DFT (r2SCAN) run on iron monoboride (FeB) in P-6m2 finished: mass density = 6.90 g/cm³, energy relative to competing phases = 332 meV/atom, cohesive energy of the solid = 5.35 eV per atom, DOS at the Fermi level = 0.33 per eV per atom [experimental value: FeB (Pnma): density = 6.75 g/cm³]
DFT (r2SCAN) run on O8PTaY2 in I-4m2 finished: mass density = 5.36 g/cm³, energy relative to competing phases = 88 meV/atom, cohesive energy of the solid = 6.87 eV per atom